Formula  System  Functional  Remark  per-cell infrared absorption intensity summed over x and y in the surface plane [km/mol]
α-cristobalite SiO2(101) surface with 4.9 single silanol groups per nm²  band of the skeletal bend at CH bonded to two C and Hf (mixed with the bend of CH bonded to two C and Hf; skeletal bend at Hf bonded to 10 C, Cl and O; the higher in wavenumber of 2 such; 4 modes per cell) at the reacting site before the step O-Hf(C5H5)2Cl* + H2O → O-Hf(C5H5)2(OH)* + HCl (earlier: HfCp2Cl2 binds at O-H and loses Cl as HCl), computational cell 1.6 nm² in area  DFT (PBEsol)  not checked against measurements; rough, from few k-points  17